Calculations on the Zr-for-Hf substitution at a (011)-plane 90° domain wall with head-to-tail polarization in the Pca2_1 phase of Hf₀.₅Zr₀.₅O₂ (a twin that exchanges b and c, by the operation (a,c,b), cations ordered in planes that alternate along a, charge 0, defect at (0, 0, 0) of the non-polar parent's cell, one defect per 75 Å² of wall) with r2SCAN+rVV10 yield a shortest bond of Zr (at its best place at the wall) of 2.03 Å, a Bader charge of Zr (at its best place at the wall) of 2.69 e, a shortest bond of Zr (in its preferred domain) of 2.03 Å and a Bader charge of Zr (in its preferred domain) of 2.69 e.